First-principles data

low-density a-InGaZnO4 (ρ = 5.53 g/cm³), In atom (neighbours O at 2.09, 2.12, 2.12, 2.21 and 2.51 Å; nearest metal Ga at 3.13 Å; 2.74 Å from the defect) at interstitial H (charge +1; as a hydroxyl; nearest metals Zn at 2.5 Å, In at 2.6 Å, In at 2.6 Å, In at 2.7 Å and Ga at 2.9 Å) by LAK ΔSCF on r2SCAN geometries (remark: not checked against measurements; a learned potential made the glass; without the cell's charged background, about 0.2 eV higher per unit of positive charge) => ΔEB(In 3d) with respect to the pristine-film In average 0.71 eV